Simulation summary

| crystal | space group | method | remark | magnetization M [Bohr magnetons per atom] |
|---|---|---|---|---|
| barium magnesium tantalate (Ba$_{3}$MgTa$_{2}$O$_{9}$) | P6$_{3}$/mmc | HSE06 | - | 0.0 |
| YInSe3 | R3m | r2SCAN | - | 0.0 |
| Bi$_{4}$GeTe$_{7}$ | P-3m1 | optB86b-vdW | - | 0.0 |
| CuPdS2 | C2/m | r2SCAN | - | 0.0 |
| Ba2Ag2Te3 | R-3m | r²SCAN+rVV10 | - | 0.0 |
| Zr$_{3}$N$_{2}$ | Immm | r²SCAN+rVV10 | - | 0.0 |
| BaAg$_{4}$Ga$_{2}$ | I4/mmm | r2SCAN | - | 0.0 |
| BaZnS2 | Pnma | r²SCAN+rVV10 | - | 0.0 |
| MgZr$_{6}$Pb | P-6m2 | r2SCAN | - | 0.0 |
| orthorhombic yttrium tungstate | Pbcn | r²SCAN+U | - | 0.0 |
| Gd3Pd2In3 | P-62m | r2SCAN | - | 0.0 |
| In3SbO7 | Cmcm | HSE06 | - | 0.0 |
| Mg2IrCu3 | R-3m | r2SCAN | - | 0.0 |
| RhIn15Ga16Sb32 | C2 | r²SCAN+rVV10 | - | 0.0 |
| Hf$_{2}$ZrN$_{2}$ | R-3m | r2SCAN | - | 0.0 |
| Bi$_{3}$OsTa$_{12}$O$_{36}$ | Cm | r2SCAN | the magnetic order is undecided | 0.1 |